Computed values

Q: What does PBEsol ΔSCF on r²SCAN+rVV10 geometries give for a surface O atom (bonded to Si, and to Si of the adsorbate; 0.3 Å below the adsorbate-free surface's top heavy atom; one of 2 alike) beside the adsorbed product of the step O-H* + O-Si(nPr)(OMe)2* → (O)2Si(nPr)(OMe)* + MeOH (earlier: Si(nPr)(OMe)3 binds at O-H and loses OMe as MeOH) on amorphous SiO₂ surface at a coverage of 4.1 OH per nm² (adsorbed at a surface density of 0.69 × 10¹⁴ per cm²) (remark: its lab check passed, but had no case like this; one small patch, and a learned potential made the glass; the surface is metastable, as it has a lower form; the product may have lower forms)?
A: The O 1s core-level binding energy (CLBE, from the surface's pre-adsorption vacuum level, aligned to one measured peak) is 538.17 eV and the O 1s BE shift from the substrate signal is 0.01 eV.

Q: What does PBEsol ΔSCF on r²SCAN+rVV10 geometries give for an O atom (bonded to H and C; donating an H bond to F) of intact adsorbed HCOOH on amorphous Al₂O₃ with a surface fluorine density of 7.2 nm⁻² (adsorbed at a surface density of 0.90 × 10¹⁴ per cm²) (remark: its lab check passed, but had no case like this; one small patch, and a learned potential made the glass; the surface is metastable, as it has a lower form; less sure, as electrons probably drifted into a level that the hole pulls down)?
A: The O 1s core-level binding energy (CLBE, from the surface's pre-adsorption vacuum level, aligned to one measured peak) is 541.29 eV and the O 1s BE shift from the substrate signal is 3.55 eV.